1. MoN2Zr (space group P-6m2), N-site B, sublattice concentration 1/18: r²SCAN substitution energy 0.99 eV